DFT results

The recoil ejection of SiBr3(SiH) from the surface of clean Si(100)-p(2×2) buckled-dimer surface after addition of 6.8 HBr per nm² (COM kick to SiBr3(SiH) along the outward normal, 2 Si-Si bonds to slab, group's Si at depth 3.10 Å from topmost atom, A_cell = 1.18 nm², T = 0 K) was studied in DFT-r2SCAN (remark: Bader's method divides the host's own bonds unreliably), where its Bader charge of the kicked Si (before the kick) equals 0.55 e and its mean Bader charge of the Si bonded to it (before the kick) equals 0.00 e.